{"formula": "SiCl4* on CsCl-structured RuSi(110), Ru/Si-terminated, precovered with 6.2 Cl nm⁻²", "case": "surface cell area 0.97 nm²", "xc": "rev-vdW-DF2", "Cl-Si bond length within the adsorbate [Å]": 2.04}
{"formula": "SiCl4 at Ni-terminated Ni2Si(100) (δ phase, b < a < c axis convention) precovered by 2.9 CH2CHCH2 per nm²", "case": "surface cell area 1.05 nm²", "xc": "rev-vdW-DF2", "Cl-Si bond length within the adsorbate [Å]": 2.04}